isolated neutral Nb–Re diatomic system, ΔE = E_pair − ΣE_atom, lowest electronic state identified by scalar-relativistic ωB97M-V (remark: not checked against measurements) → interaction energy ΔE_int at 0.35 Å 10310.4 eV, interaction energy ΔE_int at 0.4 Å 7074.3 eV, interaction energy ΔE_int at 0.45 Å 4952.8 eV, interaction energy ΔE_int at 0.5 Å 3489.3 eV, interaction energy ΔE_int at 0.6 Å 1848.6 eV, interaction energy ΔE_int at 0.7 Å 1056.5 eV
amorphous HfO2 surface with an F coverage of 6.7 nm⁻², ligand transfer F* + In(CH3)3 → CH3* + InF(CH3)2, which hands CH3 to a top Hf atom (originally bonded to 5 F and 1 O), 1.19 nm² slab cell by ωB97M-V//r2SCAN+rVV10 (remark: r2SCAN+rVV10 missed its lab check on barriers; a higher saddle may lie on the way; a lower path may exist; one patch of a glass that a learned potential made; the barrier may be largely the molecule's release from another site; the surface is metastable, as it has a lower form) → intrinsic activation energy (relative to the adsorbed reactant) 0.78 eV, ETS relative to the separated reactants -0.32 eV, reverse barrier from the adsorbed products 0.19 eV
amorphous InGaZnO4 of low density (5.53 g/cm³), O atom (bonded to 2 Ga and 1 Zn; 3.34 Å from the defect) at an O vacancy holding two H (charge +2; as one H on metal and a hydroxyl; the missing O was bonded to 1 Ga and 2 Zn; nearest metals Ga at 2.1 Å, Zn at 2.2 Å, Zn at 2.5 Å, Zn at 3.3 Å and Ga at 3.9 Å) by DFT-r2SCAN (remark: not checked against measurements; a learned potential made the glass; without the cell's charged background, about 0.2 eV higher per unit of positive charge; with the core hole its sign may differ) → initial-state O 1s core-level binding energy shift relative to the O average in the defect-free film 0.15 eV, initial-state contribution to the O 1s binding energy shift, referenced to the same atom with no defect present 0.36 eV
S solute atom at the [001] symmetric tilt Σ5 (310) grain boundary in face-centred cubic Cu, Cu substitutional site, 1.1 Å off the boundary plane, 1 solute/0.81 nm² by DFT-r2SCAN (remark: this method missed its lab check) → solute binding energy relative to a substitutional site in bulk Cu, negative if bound -1.03 eV
clean Si(100)-p(2×2) with buckled dimers, surface Si atom (bonded to 3 Si, and to O of the adsorbate; 0.4 Å below the adsorbate-free surface's top heavy atom) beside intact adsorbed acetylacetone (enol), adsorbate coverage of 0.85 per nm² by r2SCAN on r2SCAN+rVV10 geometries (remark: at best metastable, as a reacted form is lower) → ground-state Bader charge of Si 0.78 e, Bader charge on Si in the core-hole state, including the charge of the hole -0.34 e
SiH3 adlayer on the Ni-terminated δ-Ni2Si(100) surface (lattice parameters b < a < c), slab cell with a surface area of 1.05 nm² by RPBE//rev-vdW-DF2 (remark: not checked against measurements) → E_f per adsorbate at 1.0 nm⁻² (average, referenced to SiH4(g) and H2(g)) -1.30 eV, E_f per adsorbate at 1.9 nm⁻² (average, referenced to SiH4(g) and H2(g)) -1.31 eV, E_f per adsorbate at 2.9 nm⁻² (average, referenced to SiH4(g) and H2(g)) -1.00 eV, E_f per adsorbate at 3.8 nm⁻² (average, referenced to SiH4(g) and H2(g)) -0.85 eV, E_f per adsorbate at 4.8 nm⁻² (average, referenced to SiH4(g) and H2(g)) -0.74 eV, E_f per adsorbate at 5.7 nm⁻² (average, referenced to SiH4(g) and H2(g)) -0.52 eV
N dopant at the O site of amorphous In-Ga-O with cation ratio In:Ga = 1:1, O site, originally CN = 3 with r(O–Ga) = 1.85, 1.88, 2.04 Å by DFT-HSE06 (remark: a learned potential made the glass; not checked against measurements, and a related check on crystals missed; one site in one model) → (+1/−1) transition level above the valence band 2.32 eV
Σ5 (110)/(7-10)[001] asymmetric tilt grain boundary in bcc W by LAK + Landauer transport (remark: the same calculation in r2SCAN missed its lab check) → resistance–area product (RA) 1.94 fΩ m², mean reflection coefficient for electrons arriving from the (110) grain 56.5 %, mean reflection coefficient for electrons arriving from the (7-10) grain 61.2 %, ballistic Landauer conductance per unit area 0.3031 ×10¹⁵ S/m²
amorphous SiO2 with 4.1×10¹⁴ OH/cm², reaction [CH3O3S]* + Ru(EtCp)2 → EtCp* + [CH3O3S]Ru(EtCp) (Ru(EtCp)2 = bis(ethylcyclopentadienyl)ruthenium) at a full inhibitor layer of methanesulfonic acid (bound by MeSO3H + OH* → CH3SO3* + H2O; 3.4 per nm²), less one molecule per cell,, in-plane cell area 1.45 nm² by r2SCAN+rVV10 (remark: not checked against measurements; from a constrained structure, not a true saddle; one patch of a glass that a learned potential made; the constraint may raise the top; the slab has a lower form) → apparent activation energy relative to the separated reactants 2.96 eV, Ea from the adsorbed state 3.83 eV
wurtzite Al0.75Sc0.25N with Si on 6.25% of the cation sites and compensating vacancies on 2.08% of the cation sites, (0001) film at +1% biaxial strain, one quasi-random Al32Sc12Si3N48 cell by r2SCAN+rVV10 → average effective coordination number of Al 3.9, mean bond length around Al 1.905 Å, average effective coordination number of Sc 4.1, mean bond length around Sc 2.086 Å, average effective coordination number of Si 3.8, mean bond length around Si 1.777 Å
bare TiN(100), reaction pyrrole → NC4H4* + H* (by N-H scission, with the H going to the surface's N), 1.16 nm² cell, gas at 10 Pa by transition-state theory on optB88-vdW//r2SCAN+rVV10 (remark: r2SCAN+rVV10 missed its lab check on sticking probabilities) → Ea(from adsorbed state, 250 °C) in the Arrhenius rate law 0.48 eV, common logarithm of the forward reaction rate coefficient (per second, from the adsorbed state) at 250 °C 7.9, log10 of the reverse rate constant in s⁻¹ at 250 °C 11.0, log10(r_fwd / s⁻¹) per site at 250 °C, reverse reaction neglected 2.7
aqueous cleavage of the Si-N bond of Si(NH2)2-NH in the ring Si(NH2)2NH(SiH2NH)2 (a cluster model of silicon nitride) by F⁻, 3 additional explicit water molecules, 1 M etchant, associative mechanism by r2SCAN-D4/SMD//B3LYP-D4 (remark: this method missed its lab check; in ωB97M-V/SMD it lies below a neighboring minimum, so is no barrier from that side) → Gibbs energy of activation Δ‡G for TS1 measured from the isolated reactants (formation of the Si-F bond, 25 °C) 45.5 kJ mol⁻¹
silicon oxidation by aqueous H2O2 in the cluster approximation (Si-Si bond of SiH2(OH)-SiH3), multistep oxidation in 1 M etchant with 3 extra explicit solvent waters by ωB97M-V/SMD//B3LYP-D4 (remark: this method missed its lab check) → electronic energy of the post-reactive complex measured from the reactants at infinite separation -575.5 kJ mol⁻¹
clean Mo(110), reaction Mo(CO)6 → Mo(CO)5* + CO* at a full inhibitor layer of butanoic acid (bound by nPrCOOH → C4H7O* + O* + ½ H2; 3.9 per nm²), less one molecule per cell,, in-plane cell area 1.54 nm² by rev-vdW-DF2//r2SCAN+rVV10 (remark: not checked against measurements; a higher saddle may lie on the way; from a constrained structure, not a true saddle) → apparent activation energy relative to the separated reactants -0.47 eV, ETS(inhibited) − ETS(uninhibited), each at its best site 4.16 eV
amorphous In2O3, In atom (bonded to 6 O; 3.79 Å from the defect) at an O vacancy holding two H (charge 0; as two H on metals; the missing O was bonded to 4 In; nearest metals In at 2.0 Å, In at 2.2 Å, In at 2.3 Å, In at 2.6 Å and In at 3.7 Å) by DFT-r2SCAN (remark: such values missed their lab check, which had only other elements; a learned potential made the glass) → quadrupole coupling constant C_Q of ¹¹⁵In 183 MHz, asymmetry ηQ of the quadrupole coupling tensor 0.76
hexagonal BN, substitutional Cu on the B site by DD-RSH-CAM (remark: this method missed its lab check on levels) → zero-phonon line for electron capture in charge state 0 3.79 eV, Franck–Condon shift for electron capture at charge 0 0.45 eV, average phonon energy for electron capture in charge state 0 146 meV, classical CC-diagram barrier to nonradiative electron trapping by a defect of charge 0 6.21 eV, luminescence peak if a centre of charge 0 captures an electron radiatively 3.34 eV, emission bandwidth at room temperature for electron capture by a center of charge 0 0.61 eV